Q: What does r2SCAN+U+rVV10 give for LiTlMnCl6 (space group P312, #149)?
A: The paramagnetic Curie temperature θp is -50 K.

Task: estimate the r2SCAN+U result for CoMnB2O5 (space group P-1, #2).
Answer: paramagnetic Curie temperature θp -42 K

Q: What does DFT-r2SCAN give for CoRu2Ga3 (space group P4/mmm)?
A: The paramagnetic Curie temperature θp is -128 K.

Q: What does r2SCAN+U give for Na6MnF8 (space group Fm-3m, #225)?
A: The paramagnetic Curie temperature θp is -1.1 K.

Task: estimate the r2SCAN+U result for Mg2MnF6 (space group P42/mnm, #136).
Answer: paramagnetic Curie temperature θp 0.74 K

Q: What does r2SCAN+U give for CaYMo2O6 (space group Pm, #6)?
A: The paramagnetic Curie temperature θp is -100 K.

Q: What does DFT-r2SCAN give for CaMn2Al9 (space group P6/mmm, #191)?
A: The paramagnetic Curie temperature θp is 374 K.

Task: estimate the r2SCAN+U result for brownmillerite Sr2Mn2O5 (space group Ima2, #46).
Answer: paramagnetic Curie temperature θp -41 K